Calculated properties

tetragonal EuIrAl₄Si₂ (#123), 193Ir Mössbauer parameters; r²SCAN; Ir Mössbauer ΔEQ -0.05 mm/s; principal component of the electric field gradient at the iridium site -0.33 ×10²¹ V/m²; iridium electric field gradient (EFG) asymmetry parameter 0.00
orthorhombic ordered Hg₀.₅Zn₀.₅Se (#33); r2SCAN+rVV10; principal component of the electric field gradient at the mercury site 2.13 ×10²¹ V/m²; mercury electric field gradient (EFG) asymmetry parameter 0.78; magnitude of CQ(Hg) 19.9 MHz; highest nuclear quadrupole resonance frequency of mercury 10.9 MHz
orthorhombic Ba₃MgGa (#63); r2SCAN+rVV10; single-crystal elastic constant C13 2.6 GPa; single-crystal elastic constant C33 38.3 GPa
monoclinic Ba₅RhAu₂ (#15); r²SCAN; principal component of the electric field gradient at the gold site -9.53 ×10²¹ V/m²; gold electric field gradient (EFG) asymmetry parameter 0.85; magnitude of CQ(Au) 126 MHz; highest nuclear quadrupole resonance frequency of gold 70.2 MHz
triclinic RuIrTe₆ (#2); r2SCAN+rVV10; ruthenium electric field gradient (EFG) asymmetry parameter 0.29; principal component of the electric field gradient at the iridium site 3.98 ×10²¹ V/m²; iridium electric field gradient (EFG) asymmetry parameter 0.80
La2CuZnO6 (R-3); r²SCAN; K/μ 2.76
orthorhombic La₂CuMnSe₅ (#36), neutral copper vacancy, in the copper-rich limit; r²SCAN (remark: ends as Mn on Cu's site beside a vacancy of Mn); ΔM_tot -1.5 Bohr magnetons
orthorhombic CaIrIn₄ (#51), 193Ir Mössbauer parameters; r²SCAN; Ir Mössbauer ΔEQ -0.19 mm/s; principal component of the electric field gradient at the iridium site -1.21 ×10²¹ V/m²; iridium electric field gradient (EFG) asymmetry parameter 0.43
BaNb2O3(PO4)2 (R-3c), holes; r2SCAN + spin-orbit coupling (remark: The holes are so heavy that they may hop rather than move in bands, which the calculation assumes); Seebeck coefficient α for a doping density of 1e+18/cm³ at 600 K 815 uV/K; Seebeck coefficient α for a doping density of 1e+19/cm³ at 600 K 617 uV/K; Seebeck coefficient α for a doping density of 1e+20/cm³ at 600 K 419 uV/K; Seebeck coefficient α for a doping density of 1e+21/cm³ at 600 K 225 uV/K
tetragonal TiPdPtCu (#119); r²SCAN; principal component of the electric field gradient at the platinum site 4.73 ×10²¹ V/m²; platinum electric field gradient (EFG) asymmetry parameter 0.00
bunsenite (NiO), nickel vacancy migration, ion charge: 2, path: the easiest; r2SCAN+U on a learned potential's paths; diffusion energy barrier 1.77 eV
K5UO6 (C2/m); r2SCAN shifted to the HSE06 gap; Δn (long-wavelength limit) 0.022; direct absorption onset at α = 1 μm⁻¹ 1.27 eV